Computed values

[DD-RSH-CAM] indium aluminum phosphide InAl3P4 (space group #215), Ta interstitial, an ordered alloy: minimum Ta–P interatomic distance in charge state +4 = 2.36 Å, minimum Ta–Al interatomic distance in charge state +2 = 2.65 Å, minimum Ta–Al interatomic distance in charge state +1 = 2.59 Å, minimum Ta–Al interatomic distance in charge state 0 = 2.59 Å, minimum Ta–Al interatomic distance in charge state -1 = 2.56 Å